wurtzite GaP (P63mc) was studied in DFT-HSE06, where its electron effective mass equals 0.19 electron masses. Measurements on GaP (F-43m) find an electron mass of 0.35 m_e (298 K). Al2Se3S2 (Cm) (-1% uniaxial strain along [010]) was studied in DFT-HSE06, where its electron effective mass equals 0.61 electron masses. Ag3AsO3 (R3c, rhombohedral) ((0001) in-plane biaxial strain of +0.75%) was studied in DFT-r2SCAN, where its electron effective mass equals 1.07 electron masses. Within DFT-PBEsol, Ca2PdH4 (I4/mmm) is found to have an electron effective mass of 0.20 electron masses. Within PBEsol+D3(BJ), wurtzite aluminum nitride (+4.5% [1-100]/[11-20] shear strain) is found to have an electron effective mass of 0.30 electron masses. Within DFT-r2SCAN, Pb2SnZnS4 (Pm, monoclinic) (at a pressure of 2 GPa) is found to have an electron effective mass of 0.48 electron masses. Within DFT-r2SCAN, Cs2AuBi (Cmcm, orthorhombic) is found to have an electron effective mass of 0.23 electron masses. Within DFT-PBEsol, In6AlAs2P5 (Cm, monoclinic) is found to have an electron effective mass of 0.05 electron masses. HfZr2Se6 (P-31c, trigonal) was studied in DFT (LDA), where its electron effective mass equals 0.45 electron masses. Within DFT-r2SCAN, Sr2Sn (Pnma) is found to have an electron effective mass of 0.22 electron masses. Within DFT-r2SCAN, Zn2P2O7 (P21/c) is found to have an electron effective mass of 0.43 electron masses. Rb2TeCl4Br2 (I4/mmm) (on the lattice of Cs2TeCl4Br2) was studied in DFT-HSE06, where its electron effective mass equals 0.62 electron masses. MgB4 (Pnma) was studied in GLLB-SC, where its electron effective mass equals 0.47 electron masses. Within DFT (LDA), a sheet of InGa2TeSe2 is found to have an electron effective mass of 0.15 electron masses. Within rev-vdW-DF2, GeSn2Zn3O6 (P4mm, tetragonal) is found to have an electron effective mass of 0.74 electron masses. K2Al2S3Te (C2) was studied in MGGAC, where its electron effective mass equals 0.37 electron masses. Within DFT-r2SCAN, NaF2H (R-3m, rhombohedral) is found to have an electron effective mass of 0.62 electron masses. KNaZn3O4 (Cm, monoclinic) was studied in DFT-r2SCAN, where its electron effective mass equals 0.29 electron masses. Within EV93, scheelite-type lutetium orthovanadate (+2.25% [001]/[100] shear strain) is found to have an electron effective mass of 2.29 electron masses. Sr3V2O8 (R-3m) (+0.75% uniaxial strain along [1-100]) was studied in DFT-PBEsol (remark: doubtful), where its electron effective mass equals 1.99 electron masses. BaSi7P10 (P1, triclinic) (+1.6% (001) biaxial strain, out-of-plane dimension fixed) was studied in DFT-r2SCAN, where its electron effective mass equals 0.37 electron masses. Within DFT-PBEsol, Cd3BeSe4 (R3m, rhombohedral) is found to have an electron effective mass of 0.09 electron masses. KGeP (P63mc) was studied in DFT-r2SCAN, where its electron effective mass equals 0.31 electron masses. AsFCl2 (Cm, monoclinic) (at a pressure of 2 GPa) was studied in rev-vdW-DF2, where its electron effective mass equals 0.74 electron masses.